Simulation summary

We ran r²SCAN+rVV10 on an S atom (in CH3S; bonded to C, and to 3 Mo of the surface) of reacted MeSH (split into CH3S (on Mo) and H (on Mo)) on adsorbate-free Mo (110) facet (coverage = 0.89/nm2) (remark: other products may be lower) and found that its bond distance R(S–C) is 1.83 angstrom, its minimum S–Mo bond distance to the substrate is 2.41 angstrom, its longest S–Mo(surf) bond length is 2.46 angstrom and its Δz above the uppermost heavy atom of the adsorbate-free surface is 1.8 angstrom.
When an S atom (in CH3S; bonded to C, and to 3 Ru of the surface) of reacted MeSH (split into CH3S (on Ru) and H (on Ru)) on bare Ru(0001) (coverage 0.99 per nm²) is calculated with r²SCAN+rVV10 (remark: other products may be lower), the bond distance R(S–C) is 1.82 angstrom, the minimum S–Ru bond distance to the substrate is 2.28 angstrom, the longest S–Ru(surf) bond length is 2.29 angstrom and the Δz above the uppermost heavy atom of the adsorbate-free surface is 1.7 angstrom.
We ran r²SCAN+rVV10 on an S atom (in C4H4S; bonded to C, and to 2 Rh of the surface) of reacted thiophene (rearranged) on adsorbate-free Rh (111) facet (coverage = 1.01/nm2) (remark: other products may be lower) and found that its bond distance R(S–C) is 1.80 angstrom, its minimum S–Rh bond distance to the substrate is 2.25 angstrom, its longest S–Rh(surf) bond length is 2.29 angstrom and its Δz above the uppermost heavy atom of the adsorbate-free surface is 2.0 angstrom.
When an S atom (in C2H5S; bonded to C, and to 2 Hf of the surface) of the adsorbed product of the step OH* + EtSH → SEt* + H2O on hydroxylated monoclinic HfO2(-111), with 2.3 terminal OH and 2.3 bridging OH per nm² (coverage 0.76 per nm²) is calculated with r²SCAN+rVV10 (remark: the product may have lower forms), the bond distance R(S–C) is 1.83 angstrom, the minimum S–Hf bond distance to the substrate is 2.64 angstrom, the longest S–Hf(surf) bond length is 2.77 angstrom and the Δz above the uppermost heavy atom of the adsorbate-free surface is 0.3 angstrom.